Calculated properties

[rev-vdW-DF2] CH3 adsorbed on Al/Rh-terminated RhAl(110) precovered with 7.9 CH3 per nm², 1.01 nm² cell (remark: this method missed its lab check on clean surfaces): adsorbate binding energy (negative = attractive) = -0.94 eV, shift in adsorption energy vs. the clean surface (positive if weaker) = 0.99 eV
[r2SCAN+rVV10//rev-vdW-DF2] AlHI2/Mo(110) adsorption system (remark: the same calculation in rev-vdW-DF2 missed its lab check; a bond is so stretched that an adsorbate may be little more than its pieces; some starts fell apart, so it may be short-lived): adsorbate binding energy (negative = attractive) = -4.58 eV, formation energy referenced to solid Al and gas-phase HI and H2 = -6.04 eV
[r2SCAN+rVV10] Hf(NEtMe)4 adsorbed on a free monolayer of h-BN, coverage 0.74 per nm², intact (remark: not checked against measurements): electronic adsorption energy ΔE_ads, exothermic negative = -0.74 eV
[rev-vdW-DF2//r2SCAN+rVV10] SiMe3Cl adsorbed on Ge(100)-(2×1), with one Cl on each dimer atom, coverage 0.78 per nm², intact (remark: not checked against measurements): electronic adsorption energy ΔE_ads, exothermic negative = -0.27 eV